FeCo2Pb3 (Pmma); DFT (r2SCAN); formation energy from the elements: 0.34 eV atom⁻¹
La$_{2}$NiIr$_{2}$ (#71); DFT (r2SCAN); formation energy from the elements: -0.62 eV atom⁻¹
Ti$_{3}$Sn$_{7}$O$_{20}$ (#65); hybrid DFT (HSE06); formation energy from the elements: -2.11 eV atom⁻¹
NaAlSe$_{2}$ (#140); r2SCAN+rVV10; formation energy from the elements: -1.20 eV atom⁻¹
Lu3AlO6 (R-3); DFT (r2SCAN); formation energy from the elements: -3.71 eV atom⁻¹
BaSrPrNbO$_{6}$ (#2); HSEsol; formation energy from the elements: -3.16 eV atom⁻¹
KC$_{3}$O$_{4}$N$_{3}$ (#11); DFT (r2SCAN); formation energy from the elements: -0.53 eV atom⁻¹
Ba7Fe7F34 (C2/m); r2SCAN+U; formation energy from the elements: -3.37 eV atom⁻¹
LiTaSiO$_{5}$ (#14); DFT (r2SCAN); formation energy from the elements: -2.99 eV atom⁻¹
BaNi$_{5}$Ge$_{3}$ (#63); DFT (r2SCAN); formation energy from the elements: -0.40 eV atom⁻¹
Nb$_{2}$AuAl$_{3}$ (#194); DFT (r2SCAN); formation energy from the elements: -0.52 eV atom⁻¹
sulvanite-type Cu$_{3}$TaTe$_{4}$; hybrid DFT (HSE06); formation energy from the elements: -0.40 eV atom⁻¹
Sc$_{4}$C$_{2}$As (#63); DFT (r2SCAN); formation energy from the elements: -0.94 eV atom⁻¹
ordered CuAlSe$_{1.5}$S$_{0.5}$ (#5); r2SCAN+rVV10; formation energy from the elements: -0.80 eV atom⁻¹
Ba$_{24}$OsV$_{7}$O$_{40}$ (#119); r2SCAN+U; formation energy from the elements: -2.86 eV atom⁻¹
Rb16Li8TlAl7H48 (C2/m); r2SCANh; formation energy from the elements: -0.32 eV atom⁻¹
Ba$_{3}$Bi$_{2}$Te$_{2}$S$_{4}$ (#166); vdW-DF-cx; formation energy from the elements: -1.33 eV atom⁻¹
La$_{16}$FeCu$_{15}$Sb$_{32}$ (#121); r2SCAN+rVV10; formation energy from the elements: -0.83 eV atom⁻¹
Gd$_{2}$Ru$_{2}$In (#71); DFT (r2SCAN); formation energy from the elements: -0.38 eV atom⁻¹
YMnW$_{2}$O$_{8}$ (#13); r2SCANh; formation energy from the elements: -2.61 eV atom⁻¹
NiOsSb$_{6}$ (#12); r2SCAN+rVV10; formation energy from the elements: -0.12 eV atom⁻¹
LiHfON (#123); r2SCAN+rVV10; formation energy from the elements: -2.41 eV atom⁻¹
Ti3AlN (P4/mbm); DFT (r2SCAN); formation energy from the elements: -1.05 eV atom⁻¹
La$_{9}$Co$_{2}$Pb$_{3}$ (#164); DFT (r2SCAN); formation energy from the elements: -0.45 eV atom⁻¹